Computed values

thermal ALD of Ti5Si3 on Si/Ti-terminated Ti5Si3(0001) from TiCpCl3, then SiH4, then H2, doses: 10 Pa for 2 s then 100 Pa for 10 s then 100 Pa for 10 s, with 5 s purges by a mean-field microkinetic model on RPBE//rev-vdW-DF2 (worse than guessing on published processes) (remark: this model missed its lab check; the model has no sink for the precursor's carbon, so any that stays limits growth; no growth of Ti5Si3, with solid SiC favoured; that may be false, as this functional puts deposition too far uphill) -> net Si growth per cycle (300 °C) 0.00 atoms/nm², net Ti growth per cycle (300 °C) 0.00 atoms/nm², net Si growth per cycle (400 °C) 0.00 atoms/nm², net Ti growth per cycle (400 °C) 0.00 atoms/nm²